DFT results

DFT (r2SCAN) predicts that hR24-tungsten triboride (space group R-3m, rhombohedral) has a lattice parameter along the a axis of 5.196 Å, a c lattice constant of 9.379 Å, a ρ of 9.824 g/cm^3 and a mean distance to the closest neighbouring atom of 1.870 Å.
DFT (r2SCAN) gives ordered Ba0.75Ca0.25Te (space group Cmmm, orthorhombic) a lattice parameter along the a axis of 9.768 Å, a unit-cell edge length b of 13.81 Å, a c lattice constant of 4.883 Å, a ρ of 4.853 g/cm^3 and a mean distance to the closest neighbouring atom of 3.395 Å.